First-principles data

DFT-r2SCAN run on ordered Sn₀.₂₅Si₀.₇₅O₂ [Immm, #71], neutral Si vacancy (V(Si)) (site 1 of 2), 48-atom simulation cell finished: mean outward shift of the defect site's first shell of neighbours = 0.232 Å, largest shift of a host atom = 0.259 Å
DFT-PBEsol run on Ge₂SiN₄ [Pm, #6], neutral Ge vacancy (V(Ge)) (site 4 of 4), 28-atom simulation cell finished: mean outward shift of the defect site's first shell of neighbours = 0.001 Å, largest shift of a host atom = 0.222 Å
DFT-PBE run on Li₂MnCl₄ [Fmmm, #69], neutral Cl vacancy (V(Cl)) (5-fold site), 28-atom simulation cell finished: mean outward shift of the defect site's first shell of neighbours = 0.247 Å, largest shift of a host atom = 0.295 Å
DFT-PBE run on Sc₅N₄P [R3̄m, #166], neutral Sc vacancy (V(Sc)) (site 2 of 3), 30-atom simulation cell finished: mean outward shift of the defect site's first shell of neighbours = 0.164 Å, largest shift of a host atom = 0.192 Å
DFT-PBE run on B1 scandium(III) nitride, neutral N vacancy (V(N)), 54-atom simulation cell finished: mean outward shift of the defect site's first shell of neighbours = 0.084 Å, largest shift of a host atom = 0.084 Å
DFT (LDA) run on SbIn2As3 [P-6m2], neutral Sb-on-As antisite (next to 3 In and 3 Sb), 24-atom cell finished: mean outward shift of the defect site's first shell of neighbours = 0.102 Å, largest shift of a host atom = 0.125 Å
DFT-PBEsol run on Li₂Fe₂PAs [Cmm2, #35], neutral Fe on the P site (Fe(P)), +1% biaxial strain in the (110) plane, 24-atom supercell finished: mean outward shift of the defect site's first shell of neighbours = -0.012 Å, largest shift of a host atom = 0.158 Å
DFT-PBEsol run on SiC₃ [R3m, #160], neutral C on the Si site (C(Si)), biaxially strained by -0.75% in the (0001) plane ({111} in cubic notation), cell of 28 atoms finished: mean outward shift of the defect site's first shell of neighbours = -0.197 Å, largest shift of a host atom = 0.203 Å